Computed values

compound, space group, case, method, remark, result
SnMgAs2, "I-42d, no. 122", lattice fixed to that of MgGeAs2, LDA, -, calculated band gap 0.76 eV
ordered Cd0.25Zn0.75O, "P-4m2, no. 115", -, PBE, -, formation energy -1.31 eV per atom
Sn2Ge5Se7, C2/m, -1% uniaxial strain along [001], PBEsol, -, volume 22.8 Å³ per atom
ordered NiGe0.4Si0.6, "C2/m, no. 12", -, PBEsol, -, formation energy -0.32 eV per atom
Al3Ga2InP6, "Cm, no. 8", +0.8% axial strain in the [001] direction, PBEsol, -, lattice constant a 12.95 Å; lattice constant b 3.895 Å; lattice constant c 11.15 Å; density 3.410 g/cm³; mean distance to the nearest neighbour 2.372 Å; shortest distance from P to its first shell of neighbours 2.343 Å
AlInGa2O6, P-3m1, -0.5% biaxial strain in the (0001) plane, PBEsol, -, calculated smallest direct gap 2.255 eV
PtCo2Fe, "Pmm2, no. 25", +0.8% axial strain in the [010] direction, EAM (force field), -, "energy relative to the unstrained cell 0.604 meV/atom; uniaxial stress, positive in tension 2.101 GPa"
HgAg2SiO4, "Pc, no. 7", +0.8% axial strain in the [010] direction, PBEsol, -, lattice constant a 5.374 Å; lattice constant b 6.230 Å; lattice constant c 8.508 Å; density 7.528 g/cm³; mean distance to the nearest neighbour 1.880 Å; shortest distance from Hg to its first shell of neighbours 2.242 Å
GaBAsSb, "Pmm2, no. 25", +3% axial strain in the [100] direction, PBE, -, volume 21.5 Å³ per atom
trigonal Se, P3121, -1% uniaxial strain along [11-20], r2SCAN+D3(BJ), -, electron effective mass 0.21 electron masses
ordered Ta0.5Nb0.5N, "Pmm2, no. 25", -, PBE, without LO-TO splitting, highest zone-center phonon 572 cm⁻¹
Ga2PAs, P-4m2, -, PBE, -, volume 22.6 Å³ per atom
ordered AlSe0.5S0.5, -, 2D sheet, PBEsol+D3(BJ)-ATM+SOC, -, lowest optical phonon at the zone centre (negative if imaginary) 67.57 cm⁻¹
Ti2SnPb3O9, "P4mm, no. 99", "-1.5% biaxial strain parallel to (001), zero out-of-plane strain", HSE03, -, calculated band gap 2.58 eV
RuZrHfPb3O9, "P3m1, no. 156", -, PBEsol, -, density 9.329 g/cm³; mean distance to the nearest neighbour 2.108 Å; lattice constant a 5.731 Å; lattice constant c 7.110 Å; mean distance from the Ru site to its 6 nearest neighbours 1.973 Å
KLuIrO4, I4mm, -, r2SCAN, doubtful: it includes the strain energy of another functional's geometry, formation energy -1.95 eV per atom
PbCaF4, "R-3m, no. 166", -, PBEsol, -, elastic constant C13 64.76 GPa; elastic constant C33 122.7 GPa; elastic constant C44 36.59 GPa; Poisson's ratio (Hill average) 0.343; longitudinal speed of sound in a polycrystal 4.499 km/s; transverse speed of sound in a polycrystal 2.201 km/s
Au4Mn5Si6, "Immm, no. 71", -, PBE, -, magnetic moment 0.10 μB per atom
R-Nb2O5, C2/m, "+2% uniaxial strain along [100], other dimensions held", PBEsol, -, "hole mass (harmonic mean over directions) 1.977 m_e; energy relative to the unstrained cell 4.722 meV/atom; uniaxial stress, positive in tension 5.647 GPa"
tetragonal FeTe, -, -, rev-vdW-DF2, -, magnetic moment 0.97 μB per atom
ordered W0.5Mo0.5S2, "P-6m2, no. 187", "+2% biaxial strain parallel to (0001), zero out-of-plane strain", PBE+D3(BJ), -, mean distance to the nearest neighbour 2.418 Å; shortest distance from W to its first shell of neighbours 2.421 Å; longest distance from W to its first shell of neighbours 2.421 Å
ordered Sc0.25Al0.25Ga0.5N, "R3m, no. 160", -0.8% biaxial strain parallel to (0001), PBE, -, static dielectric constant 46.4
NbAlN2Br2, "Pm, no. 6", -, PBE+D3(BJ), -, shortest distance from N to its first shell of neighbours 1.915 Å; longest distance from N to its first shell of neighbours 1.989 Å
ordered Ge0.5Sn0.5PbC, "P3m1, no. 156", -, LAK, doubtful: it includes the strain energy of another functional's geometry, formation energy 1.13 eV per atom
ordered Sn0.125Ge0.125Si0.75, "P1, no. 1", P1 atomic arrangement with 56% mixed pairs, revTPSS, doubtful: it includes the strain energy of another functional's geometry, energy relative to the Cm order 1.514 meV/atom
ordered In0.5Ga0.5N, "P3m1, no. 156", -, PBE, -, elastic Debye temperature 456.7 K
MoTe2, -, "2D sheet, uniaxially strained by +4.8% along a shortest lattice vector", PBEsol, -, "energy relative to the unstrained cell 18.17 meV/atom; uniaxial stress, positive in tension 3.283 N/m"
BSb, -, "2D sheet, ε_biax = +2.4% in plane", PBE, -, calculated band gap 0.38 eV
SnGe2N4, Imma, +1% biaxial strain in the (001) plane, PBEsol, -, electron effective mass 0.15 electron masses
Sc6InN7, Immm, at 12 GPa, LDA, -, longest distance from N to its first shell of neighbours 2.263 Å; change in volume -4.753 %
BiSbTe3, -, 2D sheet, PBEsol, -, lattice constant a 4.286 Å; lattice constant b 22.33 Å; mean distance to the nearest neighbour 3.023 Å; height between the outermost atoms 7.482 Å
CuCoLa2Sb4, "P-4m2, no. 115", -1.5% biaxial strain parallel to (001), PBEsol, -, volume 23.5 Å³ per atom